Computed values

We ran HSE06 on WMoRhAl5 in P4/mmm and found that its density of states within about 0.4 eV of the Fermi level is 0.523 states/eV per atom.

We ran PBEsol on a neutral O vacancy defect in PbFCl-type CeOCl in P4/nmm (24-atom cell) and found that its density of states within about 0.4 eV of the Fermi level is 2.364 states/eV per atom, its spin polarisation near the Fermi level is 84.60 %, its net spin moment of the cell is 8.001 μB and its largest spin moment on one atom is 0.947 μB.